Computed values

Calculations on a tetragonal Ti4FeRh(110) slab (space group P4/mmm, No. 123) (4.2 Å film) with DFT-HSE06 (remark: doubtful) yield a DOS within ~0.2 eV of E_F of 0.711 states/eV per atom.